Simulation summary

At the DFT-PBE level, orthorhombic PbSrTi<sub>2</sub>O<sub>6</sub> (space group Pmm2) shows a formation energy from the elements of -2.73 eV per atom. According to PET-MAD-S 1.6 (machine-learned potential), orthorhombic ordered Sc<sub>0.5</sub>In<sub>0.25</sub>Al<sub>0.25</sub>N (space group Pmmm) has a formation energy from the elements of -1.37 eV per atom. According to DFT-PBE, cubic ordered Sr<sub>0.875</sub>Ca<sub>0.125</sub>ZrO<sub>3</sub> (space group Pm-3m) has a formation energy from the elements of -3.26 eV per atom. According to DFT-PBEsol, orthorhombic LaZn<sub>2</sub>Si<sub>2</sub> (space group Imm2) has a formation energy from the elements of -0.40 eV per atom. At the rev-vdW-DF2 level, monoclinic W<sub>3</sub>NbSe<sub>2</sub>Te<sub>6</sub> (space group Pm) shows a formation energy from the elements of -0.29 eV per atom. According to DFT (LDA), tetragonal SrPbZr<sub>2</sub>O<sub>6</sub> (space group I-42m) (remark: doubtful: it includes the strain energy of another functional's geometry) has a formation energy from the elements of -3.25 eV per atom. At the SevenNet-0 (machine-learned potential) level, monoclinic ordered Sn<sub>0.25</sub>Ge<sub>0.75</sub>O (space group Pm) (remark: doubtful: it includes the strain energy of another functional's geometry) shows a formation energy from the elements of -1.21 eV per atom. At the DFT-PBE level, orthorhombic Er<sub>2</sub>PrMn<sub>12</sub> (space group Immm) shows a formation energy from the elements of 0.08 eV per atom.